Computed values

* bare Ru(0001), surface Ru atom (bonded to 9 Ru, and to N of the adsorbate; 0.1 Å above the adsorbate-free surface's top heavy atom) beside reacted SiH2(NMe2)2 (split into C4H13N2Si (on Ru) and H (on Ru)), coverage 0.99 per nm²: r2SCAN+rVV10 (remark: other products may be lower) shortest bond length Ru-Ru 2.61 Å, longest bond length Ru-Ru 2.78 Å, bond length Ru-N (to the adsorbate) 2.23 Å